{"compound": "the Σ11 (7 7 10)/(1 1 14)[1-10] asymmetric tilt grain boundary in bcc Ta", "method": "r2SCAN + Landauer transport", "remark": "this method missed its lab check; a lower structure may exist; may depend on the cell's size; may not be converged", "specific resistance [fΩ m²]": 0.818, "mean electron reflection probability (incident from the (7 7 10) grain) [%]": 58.2, "mean electron reflection probability (incident from the (1 1 14) grain) [%]": 59.3, "Landauer conductance per area [×10¹⁵ S/m²]": 0.7186}
{"compound": "Ti2AlN", "space_group": "P63/mmc", "system": "H trapped at a vacancy of Al, H next to 3 Ti", "method": "r2SCAN", "remark": "rough, from a coarse k-mesh", "relaxation volume [Å³]": 0.0}